DFT results

strained cells' levels (r2SCAN, without spin-orbit coupling) gives RbGaSb$_{4}$ [Pnma, #62] (temperature: 600, bands: hse06, carriers: electrons, doping: 19) a deformation potential Ξ of the conduction band of 3.9 eV.

strained cells' levels (r2SCAN, without spin-orbit coupling) predicts that BiScGe2Te6 [R3] (temperature: 600, bands: hse06, carriers: electrons, doping: 19) has a deformation potential Ξ of the conduction band of 0.4 eV.